| Compound | System | Functional | Remark | Result |
|---|---|---|---|---|
| aqueous cleavage of the Si-N bond of Si(SiH3)(NH2)2-NHSiH3 (a cluster model of silicon-rich nitride) by HF | explicit solvation by 3 further H2O, 1 mol dm⁻³ etchant, by an associative mechanism | ωB97M-V/SMD//B3LYP-D4 | this method missed its lab check | relative electronic energy of intermediate 3 (adduct, separated reactants as zero) -129.7 kJ/mol; electronic energy of the fourth transition state (hydrogen transfer) relative to the isolated reactants -90.3 kJ/mol; electronic energy ΔE of the fourth reaction intermediate (adduct) referenced to infinitely separated reactants -94.2 kJ/mol; electronic energy of the fifth transition state relative to the separated reactants (H transfer) -83.2 kJ/mol; electronic energy ΔE of intermediate 5 (adduct) with respect to the free reactants -102.5 kJ/mol; electronic energy of the sixth transition state relative to the separated reactants (Si-N breaks) -91.6 kJ/mol |
| aqueous-phase scission of the silicon–oxygen bond in SiF3-OSiH3 (a molecular model for SiO2) by HF | explicit solvation by 3 further H2O, 1 mol dm⁻³ etchant, by an associative mechanism | ωB97M-V/SMD//B3LYP-D4 | this method missed its lab check | relative electronic energy of intermediate 3 (adduct, separated reactants as zero) -73.4 kJ/mol; electronic energy of the fourth transition state relative to the separated reactants (Si-O breaks and H transfer) -33.1 kJ/mol; E_el(product complex) − E_el(separated reactants) -70.7 kJ/mol |
| the aqueous cleavage of the Si-N bond of Si(NH2)2(OH)-N(SiH3)2 (a cluster model of silicon nitride) by HF2⁻ | 3 further explicit waters, etchant at 1 mol/L, associative path | ωB97M-V/SMD//B3LYP-D4 | this method missed its lab check | relative electronic energy of intermediate 3 (adduct, separated reactants as zero) -43.3 kJ/mol; ΔE_el(separated reactants → TS4, Si–N scission) -35.8 kJ/mol; E_el(product complex) − E_el(separated reactants) -127.4 kJ/mol |
| wet-etch step in which aqueous HF2⁻ breaks the Ge-O bond of the GeO2 cluster model Ge(OH)2F-OGe(OH)3 | explicit solvation by 3 further H2O, 1 mol dm⁻³ etchant, by an associative mechanism | ωB97M-V/SMD//B3LYP-D4 | this method missed its lab check | relative electronic energy of intermediate 3 (adduct, separated reactants as zero) -106.8 kJ/mol; ΔE_el(separated reactants → TS4, Ge–O scission) -94.2 kJ/mol; E_el(product complex) − E_el(separated reactants) -118.3 kJ/mol |
| aqueous-phase Si–N bond cleavage by H2O, aided by ethylenediamine, in the SiN_x model cluster Si(NHSiH3)2(OH)-NHSiH3 | explicit solvation by 3 further H2O, 1 mol dm⁻³ etchant, by an associative mechanism | ωB97M-V/SMD//B3LYP-D4 | this method missed its lab check | relative electronic energy of intermediate 3 (adduct, separated reactants as zero) -46.2 kJ/mol; ΔE_el(separated reactants → TS4, Si–N scission) -43.5 kJ/mol; E_el(product complex) − E_el(separated reactants) -69.7 kJ/mol |
| H3PO4-assisted hydrolysis of the Si–N bond in the silicon nitride cluster model Si(NH2)(OH)2-NH2 in aqueous solution | explicit solvation by 3 further H2O, 1 mol dm⁻³ etchant, by an associative mechanism | ωB97M-V/SMD//B3LYP-D4 | this method missed its lab check | relative electronic energy of intermediate 3 (adduct, separated reactants as zero) -150.8 kJ/mol; ΔE_el(separated reactants → TS4, Si–N scission) -106.9 kJ/mol; E_el(product complex) − E_el(separated reactants) -136.9 kJ/mol |
| reaction in water in which HO2⁻ retains its O–O bond while cleaving the Si–O bond of a Si(OH)F2-OSiH3 cluster used to model SiO2 | explicit solvation by 3 further H2O, 1 mol dm⁻³ etchant, by an associative mechanism | ωB97M-V/SMD//B3LYP-D4 | this method missed its lab check | relative electronic energy of intermediate 3 (adduct, separated reactants as zero) -63.6 kJ/mol; ΔE_el(separated reactants → TS4, Si–O scission) -61.7 kJ/mol; E_el(product complex) − E_el(separated reactants) -98.0 kJ/mol |
| Al–O bond cleavage in the aluminum silicate cluster model Al(OH)2(H2O)–OSi(OH)3 by aqueous H2O2 with the reagent's O–O bond left intact | 3 extra explicit H2O, [etchant] = 1 M, incoming ligand coordinates to the metal first | ωB97M-V/SMD//B3LYP-D4 | this method missed its lab check; includes the metal's uptake of water; the metal may hold too few waters; forms with a further bridge, which can be much lower, were left out | electronic energy of the third intermediate relative to the separated reactants (with the bond whole and a new group other than water on the metal) -40.1 kJ/mol; ΔE_el(separated reactants → TS4, Al–O scission) -28.4 kJ/mol; E_el(product complex) − E_el(separated reactants) -43.5 kJ/mol |
| aqueous Si-N bond scission in Si(NH2)2(OH)-NHSiH3 (a cluster representing silicon nitride) by HF in the presence of H3O⁺ | associative route in 1 M pre-associated etchant with 3 extra explicit solvent waters | ωB97M-V/SMD//B3LYP-D4 | this method missed its lab check | relative electronic energy of intermediate 3 (adduct, separated reactants as zero) -185.5 kJ/mol; electronic energy of the fourth transition state relative to the separated reactants (3 H transfers) -159.6 kJ/mol; electronic energy ΔE of the fourth reaction intermediate (adduct) referenced to infinitely separated reactants -228.8 kJ/mol; electronic energy of TS5 (Si–N bond cleavage) relative to the separated reactants -194.9 kJ/mol; E_el(product complex) − E_el(separated reactants) -226.5 kJ/mol |
| the aqueous cleavage of the Si-N bond of Si(OH)3-NHSiF3 (a cluster model of silicon nitride) by H3PO4 | 3 further explicit waters, etchant at 1 mol/L, associative path | ωB97M-V/SMD//B3LYP-D4 | this method missed its lab check | relative electronic energy of intermediate 3 (adduct, separated reactants as zero) -25.3 kJ/mol; electronic energy of the fourth transition state relative to the separated reactants (Si-N breaks and 2 H transfers) -8.2 kJ/mol; E_el(product complex) − E_el(separated reactants) -80.8 kJ/mol |
| the aqueous cleavage of the Si-N bond of Si(NH2)3-NHSiH3 (a cluster model of silicon nitride) by water (helped by H2PO4⁻) | 3 further explicit waters, etchant at 1 mol/L, associative path | ωB97M-V/SMD//B3LYP-D4 | this method missed its lab check | relative electronic energy of intermediate 3 (adduct, separated reactants as zero) -84.9 kJ/mol; ΔE_el(separated reactants → TS4, Si–N scission) -59.8 kJ/mol; E_el(product complex) − E_el(separated reactants) -80.1 kJ/mol |
| Si etch reaction in which HF2⁻(aq) accompanied by NH4⁺(aq) cleaves the Si-Si bond of the model cluster Si(OH)3-SiH3 | associative route in 1 M pre-associated etchant with 3 extra explicit solvent waters | ωB97M-V/SMD//B3LYP-D4 | this method missed its lab check | electronic energy of the third intermediate relative to the separated reactants (with the bond broken and a new group on the center) -15.8 kJ/mol; electronic energy of the fourth transition state relative to the separated reactants (2 H transfers) 7.2 kJ/mol; E_el(product complex) − E_el(separated reactants) -170.8 kJ/mol |
| hydrolysis of the Si–N bond in the silicon nitride cluster model Si(NH2)2F-NHSiH3 by water in aqueous solution | microsolvated by 2 additional waters, in pure water, associative channel | ωB97M-V/SMD//B3LYP-D4 | this method missed its lab check | relative electronic energy of intermediate 3 (adduct, separated reactants as zero) -30.6 kJ/mol; electronic energy of the fourth transition state (hydrogen transfer) relative to the isolated reactants -29.4 kJ/mol; electronic energy ΔE of the fourth reaction intermediate (adduct) referenced to infinitely separated reactants -53.0 kJ/mol; electronic energy of TS5 (Si–N bond cleavage) relative to the separated reactants -34.4 kJ/mol; E_el(product complex) − E_el(separated reactants) -142.2 kJ/mol |
| the aqueous cleavage of the Si-N bond of Si(NH2)2F-NHSiH3 (a cluster model of silicon nitride) by HF2⁻ | 4 further explicit waters, etchant at 1 mol/L, associative path | ωB97M-V/SMD//B3LYP-D4 | this method missed its lab check | relative electronic energy of intermediate 3 (adduct, separated reactants as zero) -94.9 kJ/mol; electronic energy of the fourth transition state (hydrogen transfer) relative to the isolated reactants -72.2 kJ/mol; electronic energy ΔE of the fourth reaction intermediate (adduct) referenced to infinitely separated reactants -82.3 kJ/mol; electronic energy of the fifth transition state relative to the separated reactants (H transfer) -57.5 kJ/mol; electronic energy ΔE of intermediate 5 (adduct) with respect to the free reactants -66.6 kJ/mol; electronic energy of the sixth transition state relative to the separated reactants (Si-N breaks) -59.0 kJ/mol |
| aqueous-phase scission of the silicon–oxygen bond in SiF3-OSi(OH)3 (a molecular model for SiO2) by H3PO4 | explicit solvation by 3 further H2O, 1 mol dm⁻³ etchant, by an associative mechanism | ωB97M-V/SMD//B3LYP-D4 | this method missed its lab check | relative electronic energy of intermediate 3 (adduct, separated reactants as zero) -59.9 kJ/mol; electronic energy of the fourth transition state (hydrogen transfer) relative to the isolated reactants -38.9 kJ/mol; electronic energy ΔE of the fourth reaction intermediate (adduct) referenced to infinitely separated reactants -45.4 kJ/mol; electronic energy of TS5 (Si–O bond cleavage) relative to the separated reactants -39.3 kJ/mol; E_el(product complex) − E_el(separated reactants) -51.0 kJ/mol |
| aqueous cleavage of the Si-O bond of Si(OH)2-O in the ring Si(OH)2O(Si(OH)2O)3 (a cluster model of SiO2) by water | microsolvated by 3 additional waters, in pure water, associative channel | ωB97M-V/SMD//B3LYP-D4 | this method missed its lab check | relative electronic energy of intermediate 3 (adduct, separated reactants as zero) 5.3 kJ/mol; ΔE_el(separated reactants → TS4, Si–O scission) 5.5 kJ/mol; E_el(product complex) − E_el(separated reactants) -49.2 kJ/mol |
| aqueous cleavage of the Si-O bond of Si(OSiH3)(OH)2-OSiH3 (a cluster model of SiO2) by water (helped by acetic acid) | explicit solvation by 3 further H2O, 1 mol dm⁻³ etchant, by an associative mechanism | ωB97M-V/SMD//B3LYP-D4 | this method missed its lab check | relative electronic energy of intermediate 3 (adduct, separated reactants as zero) 2.0 kJ/mol; ΔE_el(separated reactants → TS4, Si–O scission) 8.1 kJ/mol; E_el(product complex) − E_el(separated reactants) -35.4 kJ/mol |
| H3PO4-assisted hydrolysis of the Si–N bond in the silicon nitride cluster model Si(NHSiH3)3-NH2 in aqueous solution | explicit solvation by 3 further H2O, 1 mol dm⁻³ etchant, by an associative mechanism | ωB97M-V/SMD//B3LYP-D4 | this method missed its lab check | relative electronic energy of intermediate 3 (adduct, separated reactants as zero) -96.7 kJ/mol; electronic energy of the fourth transition state relative to the separated reactants (2 H transfers) -77.8 kJ/mol; electronic energy ΔE of the fourth reaction intermediate (adduct) referenced to infinitely separated reactants -92.3 kJ/mol; electronic energy of TS5 (Si–O bond cleavage) relative to the separated reactants -58.7 kJ/mol; electronic energy ΔE of intermediate 5 (adduct) with respect to the free reactants -99.9 kJ/mol; electronic energy of the sixth transition state relative to the separated reactants (Si-N breaks) -75.8 kJ/mol |
| Si-N cleavage reaction in silicon nitride wet etching by aqueous OH⁻ (model cluster Si(NH2)(OH)2-NH2) | explicit solvation by 3 further H2O, 1 mol dm⁻³ etchant, by an associative mechanism | ωB97M-V/SMD//B3LYP-D4 | this method missed its lab check | relative electronic energy of intermediate 3 (adduct, separated reactants as zero) -72.3 kJ/mol; electronic energy of the fourth transition state (hydrogen transfer) relative to the isolated reactants -48.5 kJ/mol; electronic energy ΔE of the fourth reaction intermediate (adduct) referenced to infinitely separated reactants -69.9 kJ/mol; electronic energy of the fifth transition state relative to the separated reactants (H transfer) -63.9 kJ/mol; electronic energy ΔE of intermediate 5 (adduct) with respect to the free reactants -71.1 kJ/mol; electronic energy of the sixth transition state relative to the separated reactants (Si-N breaks) -68.6 kJ/mol |
| cleavage of the Si–O bond by the oxygen atom of NH2OH in a Si(OSiH3)F2-OSiH3 cluster representing SiO2 in water | explicit solvation by 3 further H2O, 1 mol dm⁻³ etchant, by an associative mechanism | ωB97M-V/SMD//B3LYP-D4 | this method missed its lab check | relative electronic energy of intermediate 3 (adduct, separated reactants as zero) -39.9 kJ/mol; electronic energy ΔE of the fourth reaction intermediate (adduct) referenced to infinitely separated reactants -39.7 kJ/mol; ΔE_el(separated reactants → TS4, Si–O scission) -34.1 kJ/mol; E_el(product complex) − E_el(separated reactants) -55.5 kJ/mol |
| acid hydrolysis of the Ge–O bond in the GeO2 cluster model GeCl2(OH)-OGeH3 by aqueous H3O⁺ | explicit solvation by 3 further H2O, 1 mol dm⁻³ etchant, by an associative mechanism | ωB97M-V/SMD//B3LYP-D4 | this method missed its lab check | relative electronic energy of intermediate 3 (adduct, separated reactants as zero) -33.9 kJ/mol; ΔE_el(separated reactants → TS4, Ge–O scission) -18.5 kJ/mol; E_el(product complex) − E_el(separated reactants) -35.1 kJ/mol |
| aqueous cleavage of the Si-Ge bond of Si(OSiH3)3-GeH3 (a cluster model of SiGe under its native oxide) by F⁻ | explicit solvation by 3 further H2O, 1 mol dm⁻³ etchant, by an associative mechanism | ωB97M-V/SMD//B3LYP-D4 | this method missed its lab check | electronic energy of the third intermediate relative to the separated reactants (with the bond broken and a new group on the center) -49.1 kJ/mol; electronic energy of the fourth transition state (hydrogen transfer) relative to the isolated reactants -33.8 kJ/mol; E_el(product complex) − E_el(separated reactants) -151.3 kJ/mol |
| Si–N scission by HF(aq) at SiF2-NH in cyclo-SiF2NH(SiH2NH)2 (Si3N4 cluster model) | explicit solvation by 3 further H2O, 1 mol dm⁻³ etchant, by an associative mechanism | ωB97M-V/SMD//B3LYP-D4 | this method missed its lab check | relative electronic energy of intermediate 3 (adduct, separated reactants as zero) -87.7 kJ/mol; ΔE_el(separated reactants → TS4, Si–N scission) -62.5 kJ/mol; E_el(product complex) − E_el(separated reactants) -140.0 kJ/mol |
| H3PO4-assisted hydrolysis of the Si–N bond in the silicon nitride cluster model Si(NH2)(OH)2-NHSiH3 in aqueous solution | explicit solvation by 3 further H2O, 1 mol dm⁻³ etchant, by an associative mechanism | ωB97M-V/SMD//B3LYP-D4 | this method missed its lab check | relative electronic energy of intermediate 3 (adduct, separated reactants as zero) -114.5 kJ/mol; ΔE_el(separated reactants → TS4, Si–N scission) -85.7 kJ/mol; E_el(product complex) − E_el(separated reactants) -127.7 kJ/mol |
| wet-etch reaction in which aqueous HF2⁻ cleaves the Si-N bond of SiH2(NH2)-NHSiH3 (a molecular model of polysilazane or H-rich nitride) | explicit solvation by 3 further H2O, 1 mol dm⁻³ etchant, by an associative mechanism | ωB97M-V/SMD//B3LYP-D4 | this method missed its lab check | relative electronic energy of intermediate 3 (adduct, separated reactants as zero) -80.3 kJ/mol; E_el(product complex) − E_el(separated reactants) -122.0 kJ/mol |
| the aqueous cleavage of the Ge-Si bond of Ge(SiH3)F2-SiH3 (a cluster model of SiGe) by HF2⁻ | 3 further explicit waters, etchant at 1 mol/L, associative path | ωB97M-V/SMD//B3LYP-D4 | this method missed its lab check | relative electronic energy of intermediate 3 (adduct, separated reactants as zero) -1.8 kJ/mol; ΔE_el(separated reactants → TS4, Ge–Si scission) 73.4 kJ/mol; electronic energy of the fourth intermediate relative to the separated reactants (with the bond broken and a new group on the center) 66.2 kJ/mol; electronic energy of the fifth transition state relative to the separated reactants (2 H transfers) 68.5 kJ/mol; E_el(product complex) − E_el(separated reactants) -90.3 kJ/mol |
| the aqueous cleavage of the Si-O bond of Si(OSi(OH)3)F2-OSi(OH)3 (a cluster model of SiO2) by F⁻ | 3 further explicit waters, etchant at 1 mol/L, associative path | ωB97M-V/SMD//B3LYP-D4 | this method missed its lab check | relative electronic energy of intermediate 3 (adduct, separated reactants as zero) -60.1 kJ/mol; electronic energy of the fourth transition state (hydrogen transfer) relative to the isolated reactants -60.5 kJ/mol; electronic energy ΔE of the fourth reaction intermediate (adduct) referenced to infinitely separated reactants -66.6 kJ/mol; electronic energy ΔE of intermediate 5 (adduct) with respect to the free reactants -72.4 kJ/mol; electronic energy of TS5 (Si–O bond cleavage) relative to the separated reactants -70.4 kJ/mol; E_el(product complex) − E_el(separated reactants) -99.1 kJ/mol |
| the aqueous cleavage of the Sn-O bond of Sn(CH3)(OH)2-OSn(OH)2CH3 (a cluster model of a tin-oxo resist) by HF | 3 further explicit waters, etchant at 1 mol/L, a path on which the metal first binds the new group | ωB97M-V/SMD//B3LYP-D4 | this method missed its lab check; includes the metal's uptake of water; the metal may hold too few waters; forms with a further bridge, which can be much lower, were left out | electronic energy of the third intermediate relative to the separated reactants (with the bond whole and a new group other than water on the metal) -85.9 kJ/mol; E_el(product complex) − E_el(separated reactants) -97.5 kJ/mol |
| wet-etch step in which aqueous H2F3⁻ breaks the Si-O bond of the SiO2 cluster model Si(OSiH3)F2-OSiH3 | explicit solvation by 3 further H2O, 1 mol dm⁻³ etchant, by an associative mechanism | ωB97M-V/SMD//B3LYP-D4 | this method missed its lab check | relative electronic energy of intermediate 3 (adduct, separated reactants as zero) -93.6 kJ/mol; ΔE_el(separated reactants → TS4, Si–O scission) -70.9 kJ/mol; E_el(product complex) − E_el(separated reactants) -87.6 kJ/mol |
| the aqueous cleavage of the Si-O bond of Si(NH2)3-OSiH3 (a cluster model of silicon oxynitride) by HF | 3 further explicit waters, etchant at 1 mol/L, associative path | ωB97M-V/SMD//B3LYP-D4 | this method missed its lab check | relative electronic energy of intermediate 3 (adduct, separated reactants as zero) -145.7 kJ/mol; ΔE_el(separated reactants → TS4, Si–O scission) -69.6 kJ/mol; E_el(product complex) − E_el(separated reactants) -147.5 kJ/mol |
| Si-N bond breaking by acid hydrolysis (H3O⁺ in water, Si3N4 cluster model Si(NH2)3-NHSi(NH2)3) | explicit solvation by 3 further H2O, 1 mol dm⁻³ etchant, by an associative mechanism | ωB97M-V/SMD//B3LYP-D4 | this method missed its lab check | relative electronic energy of intermediate 3 (adduct, separated reactants as zero) -187.5 kJ/mol; electronic energy of the fourth transition state relative to the separated reactants (2 H transfers) -108.7 kJ/mol; electronic energy ΔE of the fourth reaction intermediate (adduct) referenced to infinitely separated reactants -116.4 kJ/mol; electronic energy of the fifth transition state relative to the separated reactants (H transfer) -107.5 kJ/mol; electronic energy ΔE of intermediate 5 (adduct) with respect to the free reactants -158.7 kJ/mol; electronic energy of the sixth transition state relative to the separated reactants (Si-N breaks) -119.6 kJ/mol |
| Si–N bond cleavage in the silicon nitride cluster model Si(OH)3-N(SiH3)2 by HF with H3PO4 in aqueous solution | associative route in 1 M pre-associated etchant with 3 extra explicit solvent waters | ωB97M-V/SMD//B3LYP-D4 | this method missed its lab check | relative electronic energy of intermediate 3 (adduct, separated reactants as zero) -46.9 kJ/mol; electronic energy of the fourth transition state (hydrogen transfer) relative to the isolated reactants -38.1 kJ/mol; electronic energy ΔE of the fourth reaction intermediate (adduct) referenced to infinitely separated reactants -75.1 kJ/mol; electronic energy of TS5 (Si–N bond cleavage) relative to the separated reactants -69.5 kJ/mol; E_el(product complex) − E_el(separated reactants) -95.9 kJ/mol |